First-principles data

r2SCAN on HSE06 geometries run on rutile TiO2 (P42/mnm), Ga on Ti's site next to a vacancy of O, charge 0, spin 1/2, about C1 symmetry, nucleus: Ti with 6 O at 1.84 to 2.06 Å, 2.82 Å from the atom with the most spin (remark: not checked against measurements; the defect's images may have set the spin's place) finished: CQ(⁴⁷Ti) = 21.5 MHz